When GdTcSi in P4/nmm is calculated with r²SCAN, the plasma energy ħω_p is 2.44 eV, the rms electron group velocity at E_F is 2.96 ×10⁵ m/s, the bulk resistivity × electron mean free path is 26.2 ×10⁻¹⁶ Ω m², the plasma frequency along the direction where it is lowest is 0.54 eV, the maximum plasma frequency is 2.96 eV and the ρ_0λ along the best axis is 17.8 ×10⁻¹⁶ Ω m².